When RbKInF5 (space group Pmmm) is calculated with r2SCAN+D3(BJ)-ATM, the formation energy is -2.93 eV per atom.

We ran r2SCAN+SOC on anti-CdCl2-type diyttrium carbide and found that its density of states N(E) averaged over approximately E_F ± 0.2 eV is 0.774 states/eV per atom and its average Fermi velocity is 2.349 10⁵ m/s.

When MgAcSnBr (space group R-3m) is calculated with vdW-DF2 (remark: without LO-TO splitting), the ω_max(Γ) is 221 1/cm.

We ran PBEsol+SOC on V2FePd5 (space group I4/mmm) (keeping the Co2FePd5 lattice) and found that its density of states N(E) averaged over approximately E_F ± 0.2 eV is 1.042 states/eV per atom, its largest atomic spin magnetic moment is 3.118 μB and its maximum absolute m_orb over all atomic sites is 0.080 μB.

When ZrPdNiGa (space group F-43m) (keeping the ZrPdNiSn lattice) is calculated with DFT-HSE06, the calculated bandgap energy is 0.00 eV.

When hexagonal gadolinium oxide (space group P-3m1) ([1-100]–[0001] shear strain: +3.38%) is calculated with DFT-PBEsol, the net magnetic moment μ is 2.80 μB per atom.

When YCu2Al3 (space group P6/mmm) is calculated with rMGGAC, the density of states N(E) averaged over approximately E_F ± 0.2 eV is 0.219 states/eV per atom.

We ran DFT-r2SCAN on Pt5Rh (space group P4/mmm) and found that its ρ_ab (phonon-limited, 300 K) is 12.97 uOhm cm, its c-axis resistivity due to electron-phonon scattering at 300 K is 15.81 uOhm cm, its λ_e-ph is 0.606 and its average distance an electron travels between collisions at 300 K is 4.294 nm.

When HfTiCu4In2 (space group P4/mmm) is calculated with OFR2, the density of states N(E) averaged over approximately E_F ± 0.2 eV is 0.400 states/eV per atom.

When RhCu (space group R-3m) is calculated with BEEF-vdW, the density of states N(E) averaged over approximately E_F ± 0.2 eV is 1.463 states/eV per atom, the average Fermi velocity is 3.234 10⁵ m/s, the unscreened plasma energy averaged over polarisation directions is 6.783 eV, the in-plane Drude plasma frequency is 7.284 eV, the Drude ħω_p (c-axis component) is 5.649 eV and the ρ × λ (directional average) is 5.224 10⁻¹⁶ Ω m².

When Y3N2 (space group R-3m) is calculated with DFT-r2SCAN, the volumetric mass density is 5.285 g cm⁻³, the average nearest-neighbor distance is 2.398 Å, the length of lattice vector a is 3.488 Å, the unit-cell parameter c is 26.37 Å and the mean first-shell distance ⟨R⟩ for the Y site is 2.432 Å.

When aluminum monoselenide (space group Fm-3m) is calculated with DFT-r2SCAN (remark: without LO-TO splitting), the ω_max(Γ) is 112 1/cm.